{"compound": "Ti2AlC", "space_group": "P63/mmc", "system": "interstitial F, under 1 bar of F2, if no compound forms", "method": "r2SCAN+rVV10 on rescaled r2SCAN geometries", "remark": "not checked against measurements; beyond the dilute limit, so only a formal value", "base-10 logarithm of the solid solubility of fluorine at 100 °C in atoms per matrix atom": 40.2, "base-10 logarithm of the solid solubility of fluorine at 400 °C in atoms per matrix atom": 20.4, "base-10 logarithm of the solid solubility of fluorine at 800 °C in atoms per matrix atom": 11.3}
{"compound": "vanadium (V)", "space_group": "Im-3m, cubic", "system": "F at an interstitial site, in equilibrium with HF and H2 at 1 bar each, compound phases excluded", "method": "r2SCAN+rVV10 on rescaled r2SCAN geometries", "remark": "not checked against measurements; run without spin, though r2SCAN would give the crystal moments", "base-10 logarithm of the solid solubility of fluorine at 100 °C in atoms per matrix atom": -6.7, "base-10 logarithm of the solid solubility of fluorine at 400 °C in atoms per matrix atom": -5.6, "base-10 logarithm of the solid solubility of fluorine at 800 °C in atoms per matrix atom": -5.0}
{"compound": "molybdenum disilicide (MoSi2)", "space_group": "I4/mmm, tetragonal", "system": "F at an interstitial site, at 1 bar F2, assuming no compound formation", "method": "PBEsol on rescaled r2SCAN geometries", "remark": "not checked against measurements", "base-10 logarithm of the solid solubility of fluorine at 100 °C in atoms per matrix atom": -38.7, "base-10 logarithm of the solid solubility of fluorine at 400 °C in atoms per matrix atom": -23.2, "base-10 logarithm of the solid solubility of fluorine at 800 °C in atoms per matrix atom": -16.0}